DFT results

1. Sc6Zn5Sn, (010)-oriented slab, approximately 7 Å thick, {110} in cubic notation: HISS+SOC density of states within about 0.2 eV of the Fermi level 0.667 states/eV per atom
2. Fe5Co6Al (Immm), (001) surface, 6.0 Å film: HSE06 density of states within about 0.2 eV of the Fermi level 0.109 states/eV per atom, spin polarisation near the Fermi level 76.24 %, largest spin moment on one atom 3.318 μB
3. ThRuSi3 (I4mm): r2SCAN+SOC density of states within about 0.2 eV of the Fermi level 0.336 states/eV per atom
4. Lu2CAt2 (P-3m1), ultrathin sheet, 3 layers thick: rVV10 density of states within about 0.2 eV of the Fermi level 0.104 states/eV per atom
5. Nb2IrPd, (110)-oriented slab, around 8 angstroms thick, outermost niobium swapped out for vanadium: PBEsol density of states within about 0.2 eV of the Fermi level 1.007 states/eV per atom
6. tantalum ditelluride (TaTe2) (P-6m2), ultrathin sheet, 4 layers thick: r2SCAN density of states within about 0.2 eV of the Fermi level 0.845 states/eV per atom
7. Hf2Fe3Sn (P63/mmc), (10-10) surface plane, thickness t = 4.4 Å: MS-B86bl density of states within about 0.2 eV of the Fermi level 0.664 states/eV per atom, spin polarisation near the Fermi level -31.47 %, largest spin moment on one atom 2.353 μB
8. Bi2SbTe (R-3m), (11-20) surface plane, thickness t = 11.5 Å: LDA (remark: doubtful) density of states within about 0.2 eV of the Fermi level 0.247 states/eV per atom
9. Sc5Ir4Pd (P4/mmm), (110) surface plane, thickness t = 6.7 Å: r2SCAN density of states within about 0.2 eV of the Fermi level 0.538 states/eV per atom
10. V5GaAl2 (I4/mmm), (100) surface plane, thickness t = 9.1 Å: PBEsol density of states within about 0.2 eV of the Fermi level 0.886 states/eV per atom
11. Ti2Sn (Pnma), (001) surface plane, thickness t = 17.1 Å: PBEsol density of states within about 0.2 eV of the Fermi level 1.100 states/eV per atom
12. SrIrIn2 (Cmcm), (001) surface, 4.0 Å film: r2SCAN density of states within about 0.2 eV of the Fermi level 0.749 states/eV per atom
13. VPd6Cu5 (Cmmm), (010) surface, 11.7 Å film: r2SCAN+SOC density of states within about 0.2 eV of the Fermi level 0.503 states/eV per atom
14. Sr2Ag2In (C2/c): HSE06 density of states within about 0.2 eV of the Fermi level 0.526 states/eV per atom
15. La3Ta2N6 (I4/mmm), (101) surface, 7.9 Å film: PBEsol density of states within about 0.2 eV of the Fermi level 0.188 states/eV per atom
16. IrZnIn2 (P63/mmc): BEEF-vdW density of states within about 0.2 eV of the Fermi level 0.227 states/eV per atom
17. ScAl2Si2 (P-3m1), (11-20) surface plane, thickness t = 10.3 Å: SCAN+rVV10 density of states within about 0.2 eV of the Fermi level 0.346 states/eV per atom
18. BaRhPdSb2 (P4/nmm): optB88-vdW density of states within about 0.2 eV of the Fermi level 0.570 states/eV per atom
19. Ba2AgAuAs2 (P-6m2): PBEsol density of states within about 0.2 eV of the Fermi level 0.059 states/eV per atom, shear modulus (Hill average) 33.66 GPa, Young's modulus (Hill average) 84.19 GPa, elastic constant C11 124.5 GPa, elastic constant C12 44.22 GPa, elastic constant C13 30.02 GPa
20. Mg2RhAl3 (P63/mmc), (10-10) surface, 13.6 Å film: mTASK density of states within about 0.2 eV of the Fermi level 0.360 states/eV per atom
21. Ag3CuAl2 (P4mm), (110) surface, 4.3 Å film: HSE06 (remark: doubtful) density of states within about 0.2 eV of the Fermi level 0.336 states/eV per atom
22. Pd3Cu2In (Cmmm), (010) surface plane, thickness t = 18.5 Å: OFR2 density of states within about 0.2 eV of the Fermi level 0.291 states/eV per atom
23. InSnSb (P63mc), (11-20) surface plane, thickness t = 6.4 Å: SOGGA density of states within about 0.2 eV of the Fermi level 0.179 states/eV per atom
24. Rh3In4 (R-3m), (0001) surface, 21.7 Å film: r2SCAN+SOC density of states within about 0.2 eV of the Fermi level 0.464 states/eV per atom
25. InCu3Au4Sn4 (C2/m), (100) surface plane, thickness t = 19.9 Å: GAM density of states within about 0.2 eV of the Fermi level 0.338 states/eV per atom
26. Nb2Mo3 (R-3m), (0001) surface plane, thickness t = 9.2 Å: r2SCAN+rVV10 density of states within about 0.2 eV of the Fermi level 0.967 states/eV per atom
27. MgHf2In3 (Cmmm), (100) surface plane, thickness t = 6.2 Å: r2SCAN density of states within about 0.2 eV of the Fermi level 0.594 states/eV per atom
28. NbFe2In (Fm-3m), (110) surface plane, thickness t = 8.6 Å: MS-PBEl density of states within about 0.2 eV of the Fermi level 0.929 states/eV per atom, spin polarisation near the Fermi level -24.63 %, largest spin moment on one atom 2.317 μB
29. HfTiN2 (P63/mmc), (11-20) surface, 6.1 Å film: optB88-vdW density of states within about 0.2 eV of the Fermi level 0.378 states/eV per atom
30. BaMn2PAs (I4mm), (100) surface plane, thickness t = 3.8 Å: HSE06 density of states within about 0.2 eV of the Fermi level 0.337 states/eV per atom, spin polarisation near the Fermi level 72.09 %, largest spin moment on one atom 3.842 μB
31. RuB, (11-20) film, about 7 Å thick, with Fe for the outermost Ru: r2SCAN density of states within about 0.2 eV of the Fermi level 0.274 states/eV per atom, spin polarisation near the Fermi level -20.26 %, largest spin moment on one atom 1.950 μB
32. Sc6PtSe5 (C2/m), (010) surface plane, thickness t = 17.2 Å: r2SCAN density of states within about 0.2 eV of the Fermi level 0.302 states/eV per atom